At the r2SCAN meta-GGA level, SmRh₆InB₂ in Fm3̄m, No. 225 shows a volume per atom of 14.4 Å3/atom. At the r2SCAN meta-GGA level, Ta₄V₂Ni₃Si₃ in Pm, No. 6 shows a heat of formation of -0.51 eV atom⁻¹. At the r2SCAN meta-GGA level, Ba₇Ga₂Bi₆ in R3, No. 146 shows a volume per atom of 39.6 Å3/atom. At the r2SCAN meta-GGA level, ThNiSb in P6̄2m, No. 189 shows a volume per atom of 22.7 Å3/atom. At the HSEsol level, Cs₂SbBr₆Cl in Fm3̄m, No. 225 shows a total magnetic moment per atom of 0.00 μB per atom. According to r2SCAN meta-GGA, GdYb₄O₅ in I4/mmm, No. 139 has a ρ of 11.23 g cm⁻³, a ΔE vs. competing phases of 27 meV/atom, a cohesive energy per atom of 5.77 eV atom⁻¹ and an electronic DOS g(E_F) of 0.28 per eV per atom. At the PBEsol+DMFT at 600 K level, MgMnB₂O₅ in P1̄, No. 2 (double counting: following, kelvin: 600) shows a magnetic-ion contribution to the states at the poorer edge of the DMFT gap (0 if there is no gap or a wide band sets it) of 0.0 % and a DMFT lasting moment m averaged over the Mn sites of 4.9 Bohr magnetons. At the DFT (PBE) level, Ba2TaO3N in P4/nmm shows a calculated direct band gap of 1.56 eV. At the r2SCAN+rVV10 level, AgSn3SbTe5 in Cm shows a total magnetic moment per atom of 0.00 μB per atom. At the r2SCAN meta-GGA level, Ag₂MnGaTe₄ in Pmn2₁, No. 31 shows a total magnetic moment per atom of 0.50 μB per atom. According to r2SCAN+U, Nd₂NiO₄ in I4/mmm, No. 139 (remark: 4f moments left out) has a total magnetic moment per atom of 0.00 μB per atom. According to r2SCAN meta-GGA, Rh₅Ga₂Ge in Pbam, No. 55 has a ΔE for Ga(s) release of 1.56 eV atom⁻¹. At the vdW-DF3-opt2 level, SnIrBr in P2₁3, No. 198 shows a total magnetic moment per atom of 0.00 μB per atom. According to r2SCAN meta-GGA, CdSnBi in R-3m has a volume per atom of 36.3 Å3/atom. At the r2SCAN+U level, Co₄Al₂O₉ in P3̄c1, No. 165 shows a volume per atom of 8.5 Å3/atom. According to r2SCAN meta-GGA, Nb₃B₄As in P6̄m2, No. 187 has a total magnetic moment per atom of 0.00 μB per atom. At the DFT (PBE) level, BaAc₂Si₂O₈ in R3̄m, No. 166 shows a total magnetic moment per atom of 0.00 μB per atom. According to r2SCAN+rVV10, BiBO₃ in R3m, No. 160 has a total magnetic moment per atom of 0.00 μB per atom. According to HSE06 hybrid DFT, Li₂BeP₄O₁₂ in P4̄2₁c, No. 114 has a calculated bandgap energy of 7.89 eV. At the DFT (PBE) level, LiCaCl₃ in Cmc2₁, No. 36 shows a ρ of 1.96 g cm⁻³, a ΔE vs. competing phases of 46 meV/atom and a cohesive energy per atom of 3.73 eV atom⁻¹. At the r2SCAN meta-GGA level, NaAl(AsO4)F in C2/c shows a ρ of 3.91 g cm⁻³, a ΔE vs. competing phases of -43 meV/atom and a cohesive energy per atom of 4.92 eV atom⁻¹. As measured, NaAl(AsO4)F (C2/c) has a density of 3.915 g/cm³ (durangite, monoclinic, calculated from X-ray cell). At the r2SCAN meta-GGA level, La₂Pt₃ in P4/mbm, No. 127 shows a ρ of 12.43 g cm⁻³, a ΔE vs. competing phases of 86 meV/atom, a cohesive energy per atom of 6.11 eV atom⁻¹ and an electronic DOS g(E_F) of 0.46 per eV per atom. According to r2SCAN meta-GGA, K₆NiCrS₆ in Cm, No. 8 has a volume per atom of 28.1 Å3/atom. According to r2SCAN+rVV10, Rb₃AgAu₂Bi₂ in C2/m, No. 12 has a total magnetic moment per atom of 0.00 μB per atom. According to r2SCAN+D4, TaSbO3 in C2/m has a total magnetic moment per atom of 0.00 μB per atom. At the r2SCAN meta-GGA level, KCrMo₂O₈ in P3̄m1, No. 164 shows a maximum local moment m_max of 2.32 Bohr magnetons, a magnetization of 0.00 T and an energy gain of the FM state over the most stable alternative spin configuration of -5 meV per magnetic atom. According to r2SCAN meta-GGA, Hf₃Ni₂Os₃B₂ in P2/m, No. 10 has a total magnetic moment per atom of 0.00 μB per atom. According to HSE06 hybrid DFT, CrO(OH)2 in P1 has a calculated bandgap energy of 0.36 eV. According to r2SCAN+U, FeInGe₂O₇ in C2, No. 5 has a heat of formation of -1.85 eV atom⁻¹. According to r2SCANh, ordered BaHf₀.₂₅Ti₀.₇₅O₃ in R3m, No. 160 has a volume per atom of 13.2 Å3/atom. At the r2SCAN meta-GGA level, FePd3H4 in Pm-3m (remark: the magnetic order is undecided) shows a maximum local moment m_max of 2.85 Bohr magnetons. At the r2SCAN meta-GGA level, Th₂O(PO₄)₂ in C2/m, No. 12 shows a ρ of 5.18 g cm⁻³, a ΔE vs. competing phases of 10 meV/atom and a cohesive energy per atom of 6.69 eV atom⁻¹.